DFT results

Calculations on V5GaC2 (Immm) with r²SCAN yield a cell volume per atom of 11.3 Å³ per atom. With r²SCAN, we obtain for Sr2Ca2Pd3 (C2/m) a n(Pd 4d) per atom summed over filled states of 9.7 and a band center ε_4d − EF of occupied Pd states of -2.93 eV. With r2SCAN+rVV10 shifted to the HSE06 gap, we obtain for LaAgSnTe3 (P21/m) a long-wavelength refractive index of 3.55, a high-frequency dielectric constant ε∞ of 12.6, a n(589 nm) of 4.66, a long-wavelength birefringence of 0.218, a refractive-index anisotropy at 589 nm of 0.688 and an optical absorption edge at 1 μm⁻¹ (direct transitions only) of 1.54 eV. With r²SCAN, we obtain for Ti6IrGe2 (P-62m) a net magnetization of 0.00 μB/atom. Calculations on Pd14AuZn (Amm2) with r²SCAN yield a zinc electric field gradient (Vzz) of 0.89 ×10²¹ V/m², an asymmetry parameter of the electric field gradient at Zn of 0.75, a magnitude of e²qQ/h at the Zn site of 2.62 MHz and a highest NQR transition frequency for Zn of 0.723 MHz. Calculations on La4CSeS2 (P2/m) with r2SCAN+rVV10 yield a La-5d N(EF) per eV per La atom of 0.49, a La-4f N(EF) per eV per La atom of 0.076, a C-2p N(EF) per eV per C atom of 0.10, a Se-4p N(EF) per eV per Se atom of 0.049 and a S-3p N(EF) per eV per S atom of 0.052. Calculations on Li2ScPuTe4 (P2/m) with r2SCAN+rVV10 yield a distance between the nearest lithium and tellurium atoms of 2.95 Å, a distance between the nearest scandium and tellurium atoms of 2.95 Å and a distance between the nearest plutonium and tellurium atoms of 3.10 Å. With r²SCAN, we obtain for HfRh5Ge (P4/mmm) an absorption cross section per unit volume of a small sphere in water from 400 to 700 nm of 12 μm²/μm³ and an absorption cross section per unit volume of a small sphere in water from 700 to 1350 nm of 4.7 μm²/μm³. Calculations on YAgW2O8 (P-1) with r²SCAN yield a bulk modulus (K) of 77.5 GPa. Calculations on LiAgPdBr6 (P-31c) with r2SCAN+rVV10 yield a formation energy of -0.65 eV per atom. Calculations on Mn5Si (Cmmm) with r²SCAN yield a mean Bader charge on manganese atoms of 0.16 e and a mean Bader charge on silicon atoms of -0.81 e. Calculations on C26H20N2O8 (P-1) with r2SCAN+rVV10 yield a first-order pressure coefficient of the electronic gap of -119 meV/GPa, a calculated derivative of the band gap with respect to ln V of 1.53 eV, a calculated hydrostatic deformation potential of the lowest direct gap (dE/d ln V) of 1.56 eV and a bulk modulus (K) of 12.9 GPa. Calculations on Ir-193 Mossbauer data on Ir4PtAl5 (P4/mmm) with r²SCAN yield a mean IS (vs. metallic Ir) of -0.34 mm/s. With r²SCAN, we obtain for Mg2Pd6Au (P42/mnm) a (ρλ)_max (worst transport axis) of 30.7 ×10⁻¹⁶ Ω m². With r2SCAN+U, we obtain for NiCr2Ti3(PO4)6 (P1) a nickel electric field gradient (Vzz) of -2.42 ×10²¹ V/m², an asymmetry parameter of the electric field gradient at Ni of 0.91, a magnitude of e²qQ/h at the Ni site of 9.47 MHz and a highest NQR transition frequency for Ni of 5.34 MHz. With r²SCAN, we obtain for Nd5O4(TeO3)2Cl3 (C2/m) a distance between the nearest tellurium and oxygen atoms of 1.83 Å, a distance between the nearest neodymium and oxygen atoms of 2.27 Å and a distance between the nearest neodymium and chlorine atoms of 2.99 Å.